DFT results

## IrCoAl2 (Fm-3m), -1% uniaxial strain along [111]
DFT-LDA results
D(E) averaged from about 0.2 eV below to about 0.2 eV above EF: 0.395 states/eV per atom
Fermi-surface average of vF: 3.676 10⁵ m/s

## GaAlSb2 (C2/m), ε_biax = +2% in the (001) plane, all other strains zero
r2SCAN meta-GGA results
remark: doubtful: the k-mesh, or the interpolation on it, may be too coarse
D(E) averaged from about 0.2 eV below to about 0.2 eV above EF: 0.342 states/eV per atom
Fermi-surface average of vF: 9.727 10⁵ m/s

## ZnGeN2 (P-6m2), using the ZnSiN2 cell parameters
DFT-LDA results
remark: doubtful
D(E) averaged from about 0.2 eV below to about 0.2 eV above EF: 0.273 states/eV per atom

## TiNb (P3m1)
rev-vdW-DF2 results
D(E) averaged from about 0.2 eV below to about 0.2 eV above EF: 1.390 states/eV per atom

## Tl2Ga2SeTe3 (Pmm2), at a pressure of 4.5 GPa
PBE+D3(BJ) results
D(E) averaged from about 0.2 eV below to about 0.2 eV above EF: 0.422 states/eV per atom

## FeTe (P63/mmc), using the MnTe cell parameters
GGA-PBE results
D(E) averaged from about 0.2 eV below to about 0.2 eV above EF: 1.579 states/eV per atom
maximum spin magnetic moment on a single atom: 3.005 μ_B
experiment: unstrained FeTe (P4/nmm): ordered moment 2 μB (for Fe)

## Li4BaMgSi2 (Pmm2), -3.6% biaxial strain in the (100) plane
PBEsol+D3 results
remark: doubtful: the average over energy may be far from the value at the Fermi level itself, and can even change the other way
D(E) averaged from about 0.2 eV below to about 0.2 eV above EF: 0.162 states/eV per atom

## RuB4 (Pnnm)
TPSS results
D(E) averaged from about 0.2 eV below to about 0.2 eV above EF: 0.238 states/eV per atom

## WTe2, two-dimensional structure
GGA-PBEsol results
D(E) averaged from about 0.2 eV below to about 0.2 eV above EF: 0.159 states/eV per atom

## Mn3RhN (Pm-3m)
DFT-LDA results
remark: doubtful: a missing or small moment may come from starting with too little spin, or none
D(E) averaged from about 0.2 eV below to about 0.2 eV above EF: 1.255 states/eV per atom
arithmetic mean of the Voigt and Reuss shear moduli: 193.1 GPa
Young's modulus E in the Hill approximation: 487.2 GPa
elastic tensor component C11: 669.7 GPa
elastic tensor component C12: 176.0 GPa
elastic tensor component C44: 163.7 GPa

## HfTi3CN (Amm2), [100] axis strained uniaxially by -3%
GGA-PBE results
D(E) averaged from about 0.2 eV below to about 0.2 eV above EF: 0.578 states/eV per atom
strain energy: 14.39 meV per atom
uniaxial stress (+ tensile, − compressive): -11.20 GPa

## fluorite-type ScH2 (Fm-3m)
GGA-PBEsol results
D(E) averaged from about 0.2 eV below to about 0.2 eV above EF: 0.234 states/eV per atom
Fermi-surface average of vF: 5.662 10⁵ m/s
arithmetic mean of the Voigt and Reuss shear moduli: 69.69 GPa
Young's modulus E in the Hill approximation: 170.6 GPa
elastic tensor component C11: 175.0 GPa
elastic tensor component C12: 66.97 GPa